First-principles data

Experiment gives AlAs (zincblende, F-43m) an electron affinity of 3.5 eV (298 K).
Task: estimate the DFT (PBEsol) result for a wurtzite aluminum arsenide(11-20) slab (thickness t = 6.0 Å).
Answer: electron affinity 4.5 eV

Q: What does WC give for the (11-20) surface of CaBaS2 (R-3m) (6.3 Å film)?
A: The electron affinity is 2.3 eV.

Task: estimate the RPBE result for antimony on the sulfur site (Sb_S) in a sheet of ordered InSe0.5S0.5 (25% Sb doping).
Answer: electron affinity 5.5 eV

Q: What does HSEsol give for a trigonal Cd3Se2Te(11-20) slab (P3m1, #156) (thickness t = 6.6 Å)?
A: The electron affinity is 3.8 eV.

Task: estimate the HSE03 result for a rhombohedral LiCuHBr(11-20) slab (R3m, #160) (thickness t = 7.5 Å).
Answer: electron affinity 2.4 eV

When BN (cubic, F-43m) is measured, the electron affinity is -0.3 eV.
Q: What does hybrid DFT (HSE06) give for a two-dimensional crystal of hexagonal boron nitride (P-6m2, #187) (1L)?
A: The electron affinity is 1.0 eV.

Q: What does PBE+D3(BJ) give for a two-dimensional crystal of monoclinic SnPtSe4 (C2/m, #12) (1L)?
A: The electron affinity is 4.6 eV.

Q: What does DFT (PBEsol) give for a monoclinic magnesium metasilicate(100) slab (C2/m, #12) (thickness t = 10.3 Å)?
A: The electron affinity is 3.3 eV.

Q: What does DFT (PBEsol) give for a beta-lead(II) fluoride(111) slab (thickness t = 6.8 Å)?
A: The electron affinity is 2.0 eV.

Q: What does HSE06@PBE give for a rhombohedral PbCdSe2(11-20) slab (R-3m, #166) (thickness t = 4.2 Å)?
A: The electron affinity is 3.2 eV.

Task: estimate the DFT (PBE) result for a tetragonal aluminum tantalate(110) slab (I41md, #109) (thickness t = 6.9 Å).
Answer: electron affinity 4.6 eV

Task: estimate the HSE06@PBE result for the (010) surface of Y2GaAlN4 (Cm) (5.2 Å film).
Answer: electron affinity 2.3 eV